P63/mmc Zr2InN(0001) on F-43m BN(111)A, fit 3 was studied in r2SCAN+rVV10, where its shortest nearest-neighbor distance across the interface equals 2.10 angstrom and its interfacial dipole shift equals -1.92 eV.
Within r2SCAN+rVV10, Fd-3m MgCu2 (110) on Pnma SrGd2O4 (001) (remark: this method failed a lab check: work of separation) is found to have a W_sep of 1.28 J/m^2.
I4/mmm TiH2 (101)/Fm-3m MgS (100) was studied in r2SCAN+rVV10 with HSE06 band edges (remark: this method failed a lab check: a barrier's change between two metals on one substrate), where its Φ_Bn equals 1.34 eV and its Φ_Bp equals 2.49 eV.
tetragonal Ta2Co [I4/mcm, no. 140] was studied in DFT-r2SCAN, where its net magnetization equals 0.0 μB per atom.
Within DFT-r2SCAN, orthorhombic Lu2Nb4Ga3C3 [Cmcm, no. 63] is found to have a modulus of rigidity (G) of 86 GPa and a Young's modulus E of 215 GPa.
monolayer GeSe on Cu(100) was studied in r2SCAN+rVV10 (remark: the sheet didn't stay whole), where its unrelaxed separation energy per unit area equals 1.33 J/m^2, its interlayer spacing at the contact equals 2.33 angstrom, its contact work function equals 4.63 eV and its vacuum level with the sheet relative to that without it equals -0.258 eV.
Within DFT-r2SCAN, orthorhombic Ta3B2C [Cmmm, no. 65] is found to have a formation enthalpy of -0.7 eV atom⁻¹.
P63/mmc Ti(0001) on F-43m AlSb(111)A, fit 2 was studied in r2SCAN+rVV10 with HSE06 band edges (remark: this method failed a lab check: a barrier's change between two metals on one substrate), where its Φ_Bn equals 1.10 eV and its Φ_Bp equals 0.455 eV. Experimentally, Ti on AlSb has a Schottky barrier for holes of 0.53 eV (p-type).
LaSc26Bi13 [P4mm] was studied in r2SCAN+rVV10, where its theoretical density equals 6.76 g/cc, its E_hull (compound itself excluded from the hull) equals 23 meV/atom, its E_coh per atom equals 4.33 eV atom⁻¹ and its density of states at the Fermi level equals 0.59 per eV per atom.
Within DFT-r2SCAN, the Al3Hf–a-ZrO2 interface (remark: a learned potential made the glass) is found to have a Φ_m of the separated electrode of 4.03 eV and an unrelaxed interfacial separation energy per unit area of 2.22 J/m^2.
Within r2SCAN+rVV10 with HSE06 band edges, a Fm-3m KCl (110)/Ia-3 Y2O3 (110) stack is found to have a valence band offset (KCl relative to Y2O3) of -1.50 eV and a conduction band offset (KCl relative to Y2O3) of -0.589 eV.
Within r2SCAN+rVV10 with HSE06 band edges, a F-43m GaP (110)/P21/m HfSe3 (001) stack is found to have a valence band offset (GaP relative to HfSe3) of 0.576 eV and a conduction band offset (GaP relative to HfSe3) of 1.96 eV.